[HSE] ScGeSbS4 (space group R3m): computed E_g = 0.89 eV